When Fe2Sc2OF10 in Fmmm, No. 69 is calculated with r2SCAN+U, the density ρ is 2.84 g/cm³ and the E_hull (compound itself excluded from the hull) is 73 meV per atom. We ran DFT-r2SCAN on HfTi2C2 in R-3m, No. 166 and found that its formation energy is -0.8 eV/atom. When KSrNbMoO6 in Fddd is calculated with DFT-r2SCAN, the density ρ is 5.39 g/cm³, the E_hull (compound itself excluded from the hull) is 10 meV per atom, the atomization energy per atom is 5.90 eV/atom and the N(E_F) is 0.08 per eV per atom. We ran DFT-r2SCAN on W5AuBi in P3m1, No. 156 and found that its total magnetic moment per atom is 0.0 μB per atom. When Rb4NaGeO3(NH)(NH2) in P-1, No. 2 is calculated with DFT-r2SCAN, the density ρ is 3.60 g/cm³, the E_hull (compound itself excluded from the hull) is 20 meV per atom and the atomization energy per atom is 3.41 eV/atom. When a (100) slab of BiPO4 (bismuth phosphate) in P2_13, No. 198 is calculated with DFT-r2SCAN, the IP is 7.3 eV. We ran DFT-HSE06 on BaMn3FeF11 in R3, No. 146 and found that its calculated band gap is 3.1 eV. We ran r2SCAN+rVV10 on MnSi2 in Fddd and found that its atomic volume is 12 Å³ per atom. When MgSc2TaS6 in P-1, No. 2 is calculated with r2SCAN+rVV10, the density ρ is 4.01 g/cm³, the E_hull (compound itself excluded from the hull) is 47 meV per atom, the atomization energy per atom is 5.47 eV/atom and the N(E_F) is 0.14 per eV per atom. We ran r2SCAN+rVV10 on In4As3P in P-43m, No. 215 and found that its atomic volume is 27 Å³ per atom. We ran DFT-r2SCAN on Cr2Nb11O8 in I4/mmm, No. 139 and found that its density ρ is 7.35 g/cm³, its atomization energy per atom is 6.37 eV/atom and its N(E_F) is 0.532 per eV per atom. When SrCO3 (strontium carbonate) in P-62c, No. 190 is calculated with DD-RSH-CAM with spin-orbit coupling, the calculated E_g^dir − E_g (DD-RSH-CAM) is 0.00 eV. When Tl3PbNi4O14 in R-3m is calculated with DFT-r2SCAN, the atomic volume is 11 Å³ per atom. When Mo3Mn3C in Fd-3m, No. 227 is calculated with DFT-PBEsol, the largest atomic magnetic moment is 0.44 Bohr magnetons, the magnetic polarization J is 0.12 T, the Fermi-level spin polarization magnitude is 1 % and the energetic preference for ferromagnetism over the lowest-lying alternative ordering is 5 meV per magnetic atom. We ran DFT-r2SCAN on In2WO3 in R-3, No. 148 and found that its atomic volume is 16 Å³ per atom. When FeMoO3 in R3c, No. 161 is calculated with r2SCAN+U, the maximum altermagnetic spin splitting is 0.22 eV, the mean altermagnetic spin-splitting energy ⟨ΔE⟩ is 0.039 eV and the E(lowest non-altermagnetic order) − E(lowest altermagnetic order) is 0.1 meV per magnetic atom.